DFT results

1. face-centered cubic silver, vacancy-assisted diffusion of substitutional Ni on Ag sites, path: the lowest for long-range travel: r2SCAN (remark: a rival form or path lies close; the same calculation in PBEsol missed its lab check) volume of migration, defined as +∂Em/∂p 5.3 Å3, strain derivative of the migration barrier for biaxial strain in the (111) plane (tensile positive), minimum over orientations -45 meV/%, dE_m/dε for in-plane biaxial strain, (111) plane (ε > 0 in tension, max. over orientations) -30 meV/%, (∂Em/∂ε)_min over orientations, uniaxial stress along [100], tension positive -46 meV/%, max. dE_m/dε over orientations (uniaxial stress ∥ [100], tensile ε > 0) 16 meV/%